gaseous Rh(CO)(PH3) (name: carbonyl(phosphine)rhodium) was studied in binary-encounter-Bethe (BEB) theory on G0W0 levels//ωB97X-D3(BJ) (remark: not checked against measurements), where its total electron ionization cross section at 8 eV equals 0.155 Å², its total electron ionization cross section at 10 eV equals 1.09 Å², its total electron ionization cross section at 12 eV equals 2.27 Å², its total electron ionization cross section at 15 eV equals 4.09 Å², its total electron ionization cross section at 20 eV equals 7.42 Å² and its total electron ionization cross section at 30 eV equals 11.8 Å². Vacancy-mediated migration of antimony in TaB2 in P6/mmm (Ta-site substitutional–vacancy pair, vacancy also on the Ta site) was studied in PBEsol on r2SCAN geometries (remark: not checked against measurements), where its binding energy of the solute–vacancy pair (positive values mean binding) equals 0.40 eV.